DFT results

Calculations on the elementary step CHC* → C2* + H* on O-covered Mo(110) with 14.3 preadsorbed O atoms per nm² (surface cell area 1.12 nm²) with optB88-vdW//rev-vdW-DF2 (remark: the same calculation in rev-vdW-DF2 missed its lab check on clean surfaces' barriers; the surface itself rearranges; the layer rearranges into a higher form than its reference, and a lower one may exist; an adsorbed atom has sunk below the surface; the search may have missed a lower arrangement of the layer; no saddle, and the path may rise further) yield a proposed-path peak energy vs. separately adsorbed products of 1.72 eV.